Task: estimate the PBEsol on r2SCAN geometries result for substitutional W on the Zr site in amorphous Zr41Si11N48 (mean over sites) (remark: not checked against measurements; a learned potential made the glass; sites were chosen for an easy hop of the host's atom).
Answer: binding energy to a neighboring Zr vacancy (positive = attractive) 0.15 eV and vacancy-mechanism activation energy referenced to Zr self-diffusion, ΔEm − Eb with Eb positive for attraction -0.16 eV

Q: What does RPBE on r2SCAN geometries give for substitutional Ta on the Zr site in amorphous Zr41Si11N48 (mean over sites) (remark: not checked against measurements; a learned potential made the glass; sites were chosen for an easy hop of the host's atom)?
A: The binding energy to a neighboring Zr vacancy (positive = attractive) is 0.02 eV.

Task: estimate the RPBE on r2SCAN geometries result for substitutional Zn on the Zr site in amorphous Ni50Zr50 (mean over sites) (remark: not checked against measurements; a learned potential made the glass; only 1 site gave a value; sites were chosen for an easy hop of the host's atom).
Answer: binding energy to a neighboring Zr vacancy (positive = attractive) -0.10 eV and energy barrier for hopping into an adjacent Zr vacancy 0.31 eV

Q: What does r²SCAN give for substitutional Pt on the Zr site in amorphous ZrB2 (mean over sites) (remark: not checked against measurements; a learned potential made the glass; some hops differ from the host atom's; sites were chosen for an easy hop of the host's atom)?
A: The binding energy to a neighboring Zr vacancy (positive = attractive) is 0.40 eV.

Q: What does r²SCAN give for substitutional Nb on the Zr site in amorphous ZrB2 (mean over sites) (remark: not checked against measurements; a learned potential made the glass; sites were chosen for an easy hop of the host's atom)?
A: The binding energy to a neighboring Zr vacancy (positive = attractive) is -0.07 eV, the energy barrier for hopping into an adjacent Zr vacancy is 1.97 eV and the vacancy-mechanism activation energy referenced to Zr self-diffusion, ΔEm − Eb with Eb positive for attraction is 0.74 eV.